DFT results

Formula	Case	Theory	Remark	Difference in gas-referenced transition-state energy between the covered and clean surfaces (covered − clean) [eV]
decomposition of *CCO to *CO and *C on O-modified Mo(321) (O adatom coverage 18.9 nm⁻²)	simulation cell of 1.11 nm² in the surface plane	r2SCAN+rVV10//rev-vdW-DF2	the same calculation in rev-vdW-DF2 missed its lab check on clean surfaces' barriers; the layer has a lower arrangement that the search missed; the surface itself rearranges; counts from the reactant's rearranged layer; may include a further rebuilding of the surface	4.28